Simulation summary

formula; space group; case; functional; remark; result
ZrCoSi3; Cmmm; neutral Co vacancy, 50-atom cell; HISS; -; density of states within about 0.4 eV of the Fermi level 0.210 states/eV per atom
CsRbBi2S4; C2; (100) surface, 11.8 Å film; HSE; -; calculated band gap 2.65 eV
CaGa2Pt; Cmcm; -; r²SCAN; -; "lattice constant a 4.253 Å; lattice constant b 10.24 Å; lattice constant c 7.011 Å; density 8.146 g/cm³; mean distance to the nearest neighbour 2.667 Å; shortest distance between two atoms 2.593 Å"
CaRbSb (100); P4/nmm; film thickness 13.3 Å; HSE; -; calculated smallest direct gap 1.609 eV
BaO6Sr2Zn3; C2; -; GGA-PBEsol; -; static dielectric constant 12.9
Cl2FrK (11-20); R-3m; film thickness 9.3 Å; HSE; -; electron affinity 1.26 eV
Ga2MnNi3 (10-10); P-3m1; film thickness 10.5 Å; LDA; -; net magnetic moment 0.66 μB per atom
Cd5PbS3Se3; Cm; neutral vacant sulfur site (next to 4 Cd), relative to the pure elements, supercell of 36 atoms; r²SCAN; -; formation energy 2.95 eV
CoPdY4 (001); C2/c; film thickness 7.6 Å; LDA; -; work function 2.41 eV
TiPd; -; (100) film, about 11 Å thick, with Ni for the outermost Pd; LDA; -; work function 4.27 eV
Br2LuS2Sc; -; bromine-site selenium (next to 2 Lu) in a sheet, site fraction 1/12; GGA-PBEsol; -; "net spin moment of the cell 1 μB; largest spin moment on one atom 0.605 μB"
BiFeO4; I41md; neutral vacant oxygen site (2-fold site), calculated in a cell of 36 atoms; r2SCAN+rVV10; doubtful: the cells may be in different spin or electronic states, so their differences needn't come from the stated change; "density of states within about 0.4 eV of the Fermi level 0.168 states/eV per atom; spin polarisation near the Fermi level 6.94 %; net spin moment of the cell 21.12 μB; largest spin moment on one atom 3.681 μB"
Cd5HgO6; C2/m; -; r2SCAN+D3(BJ); -; energy of mixing from HgO and CdO in the C2/c structure 23.68 meV/atom
Ba3Ag2Sn2; -; (001) film, about 8 Å thick (on the ordered crystal's own axes); HSE; -; calculated band gap 0.00 eV
In4Ga3As2Sb5; P1; neutral As-on-Ga antisite (next to 6 Sb), 28-atom cell, from the pure elements; HSE; doubtful: it includes the strain energy of another functional's geometry; formation energy 0.19 eV
IrRh3; Pmmm; -; r²SCAN; -; "lattice constant a 2.693 Å; lattice constant b 3.812 Å; lattice constant c 5.388 Å; density 15.04 g/cm³; mean distance to the nearest neighbour 2.684 Å; shortest distance between two atoms 2.676 Å"
NbPtSe4Sn2Te4; P2/m; -; rev-vdW-DF2; -; volume 27.0 Å³ per atom
Pd5Sc4Y (101); P4/mmm; film thickness 13.0 Å; HSE; -; work function 3.58 eV
As4In6NP; C2; neutral vacant arsenic site (site 2 of 4), calculated in a cell of 36 atoms; HSE; -; calculated gap between filled and empty levels 0.000 eV
damiaoite (In2Pt); -; (311)-oriented surface, film thickness 5.8 Å; GGA-PBEsol; -; density of states within about 0.2 eV of the Fermi level 0.639 states/eV per atom
Si2TiW; Pmn21; -; LDA; -; density of states within about 0.2 eV of the Fermi level 0.474 states/eV per atom
Hf4VS8Se2; Cm; sheet, 1 layer; HSE06+D3(BJ); doubtful: the reference from which the result counts may be unsound; electron affinity 5.62 eV
Ni3Ti-type Pt3Ti; -; platinum-site cobalt (site 2 of 2), site fraction 1/24; GGA-PBEsol; -; "lattice constant a 5.503 Å; lattice constant c 8.958 Å; mean distance from the doped site to its 12 nearest neighbours 2.714 Å; change in volume per atom -0.948 %"
GaNi2SbZr2 (110); I-42d; film thickness 6.3 Å; LDA; -; calculated band gap 0.00 eV